Calculated properties

- tetragonal V3Pt (P4/mmm, #123): DFT (r2SCAN) density 10.43 g/cm³, cohesive energy (E_coh) 5.26 eV per atom
- LiMg4Sn2 (P4/mmm): DFT (PBEsol) ΔEf -0.2 eV per atom
- hexagonal CsBaP (P63/mmc, #194): r2SCAN+rVV10 magnetic moment per atom 0.0 μB/atom
- orthorhombic LiGeBr3 (Pna21, #33): DFT (r2SCAN) density 3.29 g/cm³, energy above the convex hull of competing phases 57 meV atom⁻¹, cohesive energy (E_coh) 2.89 eV per atom
- cubic Th3Al2C (P4132, #213): DFT (r2SCAN) ΔEf -0.3 eV per atom
- triclinic SnGeP2Se6 (P1, #1): r2SCAN+rVV10 volume per atom 26 Å³/atom
- rhombohedral SnSb2Te3I2 (R-3m, #166): r2SCAN+rVV10 computed Kane energy EP of the lowest direct interband transition 0.44 eV
- cubic NbRuAs (F-43m, #216), temperature: 300: DFT (r2SCAN) 4-phonon to total scattering rate ratio for heat-carrying modes (phonon BTE, r2SCAN, 300 K) 6 %, mean free path above which phonons carry half of the heat at 300 K (Boltzmann transport, r²SCAN) 59.2 nm
- tetragonal Lu4RuOs (I422, #97): DFT (r2SCAN) density 12.22 g/cm³, energy above the convex hull of competing phases 25 meV atom⁻¹, cohesive energy (E_coh) 5.66 eV per atom, DOS at the Fermi level 0.53 per eV per atom
- TlBO3 (R-3c): a calculation of effective masses (r2SCAN on HSE06's structure, without spin-orbit coupling) average hole effective mass 1.48 m_e, conduction-band density of states effective mass 0.37 m_e, smallest principal value of the conduction-band effective mass tensor 0.30 m_e, heaviest principal electron mass 0.61 m_e, CB to CB+1 separation ΔE at the CBM k-point 3.46 eV, valence-band DOS effective mass 4.17 m_e
- chalcopyrite-type zinc tin antimonide: DFT (r2SCAN) magnetic moment per atom 0.0 μB/atom
- CrVO4-type gallium phosphate: a calculation of effective masses (r2SCAN on HSE06's structure, without spin-orbit coupling) average hole effective mass 1.68 m_e, conduction-band density of states effective mass 0.40 m_e, smallest principal value of the conduction-band effective mass tensor 0.40 m_e, heaviest principal electron mass 0.40 m_e, CB to CB+1 separation ΔE at the CBM k-point 4.03 eV, valence-band DOS effective mass 1.81 m_e